Calculated properties

crystal & case & method & number of gauche bonds in the tails [per cell] & mean number of bonds to the surface [per molecule] & mean bond length from the molecule's O to the surface's Cu [Å] \\
\hline
bare Cu(100) & ordered monolayer of the alcohol C12H26O (R-OH → RO* + ½ H2, R = dodecyl), 5.26 molecules per nm², 2 per cell & rev-vdW-DF2 & 0 & 3 & 2.11 \\